Calculated properties

diamond cubic elemental silicon in Fd-3m, Sn on a lattice site adjacent to interstitial N, in its lowest form at each charge by HSE06 hybrid DFT => transition level above the valence band top at a hydrostatic volume change of -1.5% (+1/0) 0.611 eV, transition level above the valence band top at a hydrostatic volume change of +1.5% (+1/0) 0.628 eV, transition level above the valence band top at -2% biaxial strain in the (001) plane in the most favourable orientation (+1/0) 0.495 eV, transition level above the valence band top at +2% biaxial strain in the (001) plane in the most favourable orientation (+1/0) 0.457 eV, transition level above the valence band top at -1% strain under uniaxial stress along [110] in the most favourable orientation (+1/0) 0.552 eV, transition level above the valence band top at +1% strain under uniaxial stress along [110] in the most favourable orientation (+1/0) 0.605 eV
monoclinic HfO2 in P21/c, interstitial Ag, in its lowest form at each charge by HSE06 hybrid DFT (remark: the supercell may bias an open shell's anisotropy; not checked against measurements) => transition level above the valence band top at a hydrostatic volume change of -1.5% (+2/+1) 1.505 eV, transition level above the valence band top at a hydrostatic volume change of +1.5% (+2/+1) 1.528 eV, transition level above the valence band top at -2% biaxial strain in the (001) plane (+2/+1) 1.513 eV, transition level above the valence band top at +2% biaxial strain in the (001) plane (+2/+1) 1.524 eV, transition level above the valence band top at -1% strain under uniaxial stress along [100] (+2/+1) 1.517 eV, transition level above the valence band top at +1% strain under uniaxial stress along [100] (+2/+1) 1.506 eV
4H-carborundum in P6_3mc, Pd incorporated on the Si sublattice, in its lowest form at each charge by HSE06 hybrid DFT (remark: not checked against measurements) => transition level above the valence band top at a hydrostatic volume change of -1.5% (0/-1) 1.585 eV, transition level above the valence band top at a hydrostatic volume change of +1.5% (0/-1) 1.538 eV, transition level above the valence band top at -2% biaxial strain in the (001) plane (0/-1) 1.600 eV, transition level above the valence band top at +2% biaxial strain in the (001) plane (0/-1) 1.351 eV, transition level above the valence band top at -1% strain under uniaxial stress along [100] in the most favourable orientation (0/-1) 1.563 eV, transition level above the valence band top at +1% strain under uniaxial stress along [100] in the most favourable orientation (0/-1) 1.547 eV